According to r2SCAN meta-GGA, CaAu4Zn2Al (R-3m) has a quadrupole coupling size (Zn) of 13.2 MHz, a highest NQR line (Zn) of 3.96 MHz, a field gradient Vzz (Al) of 0.65 ×10²¹ V/m², a field gradient's asymmetry (Al) of 0.00, a quadrupole coupling size (Al) of 2.31 MHz and a highest NQR line (Al) of 0.693 MHz.